Compound & Symmetry & Method & Density [g/cm3] & Energy relative to competing phases [meV per atom] & Cohesive energy (E_coh) [eV per atom] & Electronic DOS g(EF) [per eV per atom] \\
\hline
Hf3Co8Ga & No. 166 & r2SCAN & 11.17 & 68 & 5.22 & 0.74 \\